At the HSE06 level, the germanium-manganese pair (Ge_Ga–Mn_Ga) in wurtzite GaN (charge +1, spin 2, about C1 symmetry, nucleus: Ga with 4 N at 1.94 to 1.95 Å, 3.16 Å from the atom with the most spin) (remark: the isotropic part lacks core polarization) shows a principal value of A(⁶⁹Ga) closest to zero of 13.5 MHz, an intermediate-magnitude principal value of the ⁶⁹Ga hyperfine tensor of 14.5 MHz and a ⁶⁹Ga principal hyperfine coupling constant (largest in magnitude) of 17.1 MHz.